DFT results

When Ca substituting for Mg (CaMg) in intermetallic MgZn3Ga2 (Immm) (site fraction 1/6) is calculated with HSE12, the electronic density of states near the Fermi level (within about 0.4 eV) is 0.202 states/eV per atom.

We ran r2SCAN+SOC on a neutral Zn-on-Ga antisite in BaZnGa (P63/mmc) (24-atom cell) and found that its electronic density of states near the Fermi level (within about 0.4 eV) is 0.769 states/eV per atom.

When Zr substituting for Ta (ZrTa) in L21 TaCo2Ga (site fraction 1/8) is calculated with r²SCAN, the electronic density of states near the Fermi level (within about 0.4 eV) is 0.262 states/eV per atom, the spin polarization near E_F is 82.02 %, the total spin magnetic moment of the cell is 15 μ_B and the largest local spin magnetic moment μ_spin is 1.117 μ_B.

When Pd substituting for Ag (PdAg) in intermetallic Y4AgIn (P4/mmm) (site fraction 1/4) is calculated with GGA-PBEsol, the electronic density of states near the Fermi level (within about 0.4 eV) is 1.191 states/eV per atom.

When Re substituting for W (ReW) in tungsten boride W2B (I4/mcm) (site fraction 1/16) is calculated with DFT-LDA, the electronic density of states near the Fermi level (within about 0.4 eV) is 0.563 states/eV per atom.

We ran HSE on NbW2S3Se3 (P3m1) and found that its electronic density of states near the Fermi level (within about 0.4 eV) is 0.220 states/eV per atom.

When Co substituting for As (CoAs) in Rh2Ni2AsP (P4mm) (site fraction 1/4) is calculated with r²SCAN, the electronic density of states near the Fermi level (within about 0.4 eV) is 0.475 states/eV per atom, the spin polarization near E_F is -29.41 %, the total spin magnetic moment of the cell is 4.359 μ_B and the largest local spin magnetic moment μ_spin is 2.402 μ_B.

When a neutral Ca-on-In antisite defect (CaIn) in intermetallic Ca2InBi5 (I4/mmm) (32 atoms per supercell) is calculated with AM05, the electronic density of states near the Fermi level (within about 0.4 eV) is 0.518 states/eV per atom.